Simulation summary

| formula | space group | case | functional | remark | result | measured |
|---|---|---|---|---|---|---|
| ordered AlAs₀.₅Sb₀.₅ | R3m | neutral Al vacancy (next to 1 As and 3 Sb), 28-atom cell | rSCAN | - | highest spin magnetic moment among all atomic sites 0.105 μB | - |
| NbWC₂ | P4/mmm | - | GGA-PBEsol | - | volumetric mass density 11.78 g/cm3; mean nearest-neighbour (NN) spacing 2.192 angstrom; average nearest-neighbor distance around Nb (CN = 6) 2.196 angstrom; average nearest-neighbor distance around W (CN = 6) 2.196 angstrom | - |
| NaCuO | I4/mmm | neutral Cu vacancy, 36-atom cell | PBEsol+U+D3 | - | net μ_spin per cell 1 μB; highest spin magnetic moment among all atomic sites 0.203 μB | - |
| chalcopyrite AgGaSe2 | I-42d | (110) surface, 8.4 Å film | GGA-PBEsol | - | conduction band minimum below the vacuum level 4.3 eV | - |
| GaAl4P2Sb3 | R3m | (11-20) surface, 4.2 Å film | GGA-PBEsol | - | γ_surf 0.5 J/m² | - |
| Sn₃S₄TeSe | P3m1 | - | PBE+D3 | - | cell volume per atom 25 Å³ per atom | - |
| CdZnSb4 | F222 | (110) surface, 6.9 Å film | GGA-PBE | - | conduction band minimum below the vacuum level 4.4 eV | - |
| HfTiZr₂O₈ | P1 | - | LDA | doubtful: it includes the strain energy of another functional's geometry | HfZrO₄–TiZrO₄ mixing energy (Pc endmembers as reference) 17.22 meV per atom | - |
| GeBi₂Te₄ | R-3m | 2D form, 2 layers | r2SCAN+rVV10 | - | conduction band minimum below the vacuum level 4.2 eV | - |
| BaAgBi | P6₃/mmc | - | SevenNet-l3i5+D3(BJ) (machine-learned potential) | - | formation enthalpy -0.7 eV atom⁻¹ | - |
| Ti₂Ta₂Si₃Ge | Pm | Ga atom occupying a Ge lattice site, 1 in 4 | r²SCAN | - | average DOS within approximately ±0.4 eV of the Fermi level 0.525 states/eV per atom | - |
| RuTeSe | Pmn2₁ | (010) surface plane, 18.5 Å film | GGA-PBEsol | - | conduction band minimum below the vacuum level 4.6 eV | - |
| α-sodium metavanadate | - | (001) surface plane, 11.2 Å film | GGA-PBE | - | conduction band minimum below the vacuum level 4.0 eV | - |
| Nb₃MoO₈ | - | 2D form | optB88-vdW | doubtful: the cell and its end members may not have kept one structure | enthalpy of mixing from the two-dimensional end members MoO₂ and NbO₂ of the same structure type 3.455 meV per atom | - |
| Ba₃SrNb₂O₉ | P-3m1 | N atom occupying an O lattice site (6-fold site), 1 in 18 | SevenNet-l3i5 (machine-learned potential) | - | substitutional energy 4.9 eV | - |
| ZrSiC₂ | Pmc2₁ | - | GGA-PBEsol | doubtful | average DOS within approximately ±0.2 eV of the Fermi level 0.044 states/eV per atom | - |
| zinc-blende GaP | F-43m | Sn substituting for P, 1 in 16 | GGA-PBEsol | - | substitutional energy 2.1 eV | - |
| niobium iron antimonide (NbFeSb) | F-43m | Zr atom occupying a Nb lattice site, 25% Zr | GGA-PBE | - | a-axis lattice constant 6.001 angstrom; mean dopant–neighbour distance over the 4 closest atoms 2.659 angstrom; atomic volume change ΔΩ/Ω_0 2.263 % | - |
| ordered Si₀.₅Ge₀.₅ | P-6m2 | (11-20) surface plane, 7.8 Å film, hydrogen-capped | GGA-PBE | - | computed bandgap 1.5 eV | Si0.5Ge0.5 (alloy, amorphous): optical gap = 1.43 eV (film, hydrogenated a-Si,Ge:H, about 50 at.% Ge, magnetron sputtered, Tauc plot) |
| CoCu₂ | Fm-3m | - | r²SCAN | - | average DOS within approximately ±0.2 eV of the Fermi level 0.383 states/eV per atom; average band velocity magnitude at E_F 7.258 10⁵ m/s; spin polarisation of the electronic states near the Fermi level -28.92 %; highest spin magnetic moment among all atomic sites 1.943 μB | - |
| IrRh | Pmmm | (110) surface plane, 6.7 Å film | MS2 | - | E_vac − E_F 5.3 eV | - |
| SnSi₂CGe₂ | P3m1 | - | SevenNet-0 (machine-learned potential) | - | K_0 67 GPa | - |
| CoPd | R-3m | - | LDA | - | computed bandgap 0.0 eV | Pd0.5Co0.5 (alloy): band gap = 0 eV (metallic, no gap) |
| W2CuAl5 | P4/mmm | Ge substituting for Al (next to 6 Al, 2 Cu and 4 W), 1 in 20 | GGA-PBE | doubtful: it includes the strain energy of another functional's geometry | substitutional energy 0.8 eV | - |